Computed values

compound  symmetry  system  functional  remark  surface energy [J/m²]
SnGeO4  Cmmm  (010) surface, 13.3 Å film  r2SCAN+rVV10  doubtful: it includes the strain energy of another functional's geometry  1.53
Cd2ZnS3  I-4m2  (100) surface, 8.1 Å film  PET-MAD-S 1.6+D3(BJ) (machine-learned potential)  -  0.60